First-principles data

formula  system  theory  remark  E$_{TS}$ − E(gas-phase reactant) [eV]
the reaction (CH3)2NNH2* → N(CH3)2* + NH2* on Ru(0001) precovered with 1.3 dmpd per nm²  1.59 nm² cell, dmpd: 2,4-dimethylpentadienyl  optB88-vdW//rev-vdW-DF2  the same calculation in rev-vdW-DF2 missed its lab check on clean surfaces' barriers; any barrier to entering the layer is left out  -1.12
reaction Rh(EtCp)(chd)* → Rh(cyclo[C(CHCH3)CHCHCHCH])(chd)* + H* on Rh(111) precovered with 7.6 CO per nm²  1.57 nm² cell, chd: 1,3-cyclohexadiene  rev-vdW-DF2  this method missed its lab check on clean surfaces' barriers; any barrier to entering the layer is left out  -1.68
bond-breaking step CH$_3$CH$_2$I* → CH$_2$CH$_2$I* + H* on chlorine-precovered molybdenum (110), 8.9 Cl nm⁻²  simulation cell of 1.12 nm² in the surface plane  RPBE//rev-vdW-DF2  the barrier may be too high, as the path starts above the reactants' lowest state; the layer rearranges into a higher form than its reference, and a lower one may exist  2.75